First-principles data

Crystal & Symmetry & System & Method & Remark & CBM effective mass [m₀] \\
\hline
PbB2Te4 & I422 & - & DFT-PBEsol & doubtful & 0.42 \\
C18H10Cl2O2S2 & P-1 & - & r2SCAN+D3(BJ) & doubtful & 5.50 \\
MgGeO3 & P21/m & +3% uniaxial strain along [010] & LMBJ & - & 0.52 \\
CaNiO3 & P63mc & - & r2SCAN+rVV10 & - & 1.92 \\
Nb2Co2GaSb & I-42d & - & DFT-PBEsol & doubtful & 0.26 \\
Cd2Pb2Se3Te & P3m1 & - & DFT-PBEsol & - & 0.27 \\
discandium trisulfide (Sc2S3) & Fddd & +2.4% biaxial strain in the (001) plane & DFT-PBEsol & doubtful & 0.45 \\
ordered Ti0.5Zr0.5O2 & C2/m & - & DFT (LDA) & doubtful & 3.46 \\
Sr2NI & R-3m & - & mBJ & - & 0.56 \\
YSiO & R-3m & - & mBJ & - & 1.11 \\
CdZn3S2Se2 & Cmm2 & on the lattice of PbZn3S2Se2 & HLE17 & - & 0.18 \\
Ag2HfSO6 & Fm-3m & at 10 GPa & hybrid DFT (HSE06) & - & 0.36 \\
B-type scandium(III) oxide & C2/m & - & DFT-PBEsol & - & 1.62 \\
Ca3CdO4 & Pmmm & - & EV93 & - & 0.39 \\
Zn2LaBiO6 & R-3 & +3.6% shear strain between [11-20] and [1-100] & hybrid DFT (HSE06) & - & 0.45 \\
CO2 & P42/mnm & at 2 GPa & HSE06+D3 & - & 0.72 \\